Computed values

CSe2 in #62 was studied in DD-r2SCANH, where its calculated smallest direct gap equals 4.593 eV.

Within rVV10, C10H8N2O2Se in P-1 is found to have a bulk modulus B_0 of 15 GPa.